- RbAgMnBr₆ [P312, No. 149]: HSE06 hybrid DFT maximum absolute site-projected moment within Mn spheres 4.47 Bohr magnetons, maximum absolute site-projected moment within Ag spheres 0.44 Bohr magnetons, maximum absolute site-projected moment within Br spheres 0.17 Bohr magnetons
- YAg₂GeSe₄ [Cm, No. 8]: r2SCAN meta-GGA reflectivity at 450 nm 36 %, reflectivity at 550 nm 31 %, reflectivity at 633 nm 25 %, reflectivity at 650 nm 24 %
- ZnO [P6₃mc, No. 186]: r2SCAN meta-GGA band gap pressure coefficient 9.6 meV/GPa, calculated derivative of the band gap with respect to ln V -1.44 eV, calculated logarithmic volume derivative of the minimum direct bandgap -1.44 eV, bulk modulus −V(∂P/∂V) 150 GPa [measured: ZnO (hexagonal, P63mc): bulk modulus = 143 GPa (polycrystal, 293 K); ZnO (wurtzite, P63mc): pressure slope of the gap = 24.7 meV/GPa (6 K, A valence band)]
- Mg₂Pd₂Zn₃ [C2/m, No. 12]: r2SCAN meta-GGA number of electrons in occupied 4d states per Pd atom 9.6, centroid of the occupied Pd 4d PDOS (EF = 0) -3.37 eV, number of electrons in occupied 3d states per Zn atom 10, centroid of the occupied Zn 3d PDOS (EF = 0) -7.63 eV